DFT results

r²SCAN+rVV10 run on a free-standing (-101) film of 6 cation layers cut from monoclinic (P21/c) HfO2, bare (remark: not checked against measurements) finished: cation layer 1 effective coordination number (layers numbered from the surface, mean of top and bottom) = 4.8, cation layer 2 effective coordination number (layers numbered from the surface, mean of top and bottom) = 6.8, cation layer 3 effective coordination number (layers numbered from the surface, mean of top and bottom) = 7.05
r²SCAN+rVV10 run on T-phase (P42/nmc) ZrO2 (110) film with 6 layers of metal ions and vacuum on both sides, indexed on a 3.6 × 3.6 × 5.2 Å cell, with 4 H2O taken up on each face per 26 Å² cell (remark: not checked against measurements) finished: cation layer 1 effective coordination number (layers numbered from the surface, mean of top and bottom) = 7.7, cation layer 2 effective coordination number (layers numbered from the surface, mean of top and bottom) = 6.3, cation layer 3 effective coordination number (layers numbered from the surface, mean of top and bottom) = 6.8